Computed values

r2SCAN+rVV10 run on MgSiO5C (P1) finished: atomic volume = 12.2 Å³ per atom
r2SCAN run on Nb2YO3 (P-1) finished: atomic volume = 13.8 Å³ per atom